r2SCAN+rVV10 predicts that a surface Ru atom (bonded to 2 H and 9 Ru; level with the adsorbate-free surface's top heavy atom; one of 3 alike) beside reacted SiMe2(NMe2)2 (turned into C6H19N2Si (with H from the slab, with no bond to the surface)) on Ru(0001) with 1 ML of H in fcc sites (coverage 0.99 per nm²) (remark: other products may be lower) has a Ru–H bond length of 1.87 Å, a minimum bond distance r_min(Ru–Ru) of 2.60 Å and a d_max(Ru–Ru) of 2.73 Å.